According to rSCAN, NaLiNb$_2$O$_6$ (space group R3, rhombohedral) (remark: doubtful: it includes the strain energy of another functional's geometry) has an energy of mixing from LiNbO3 and NaNbO3 in the R3c structure of 16.89 meV/atom. According to PBEsol, NaLi$_3$Nb$_4$O$_{12}$ (space group R3, rhombohedral) has an energy of mixing from LiNbO3 and NaNbO3 in the R3c structure of 14.06 meV/atom.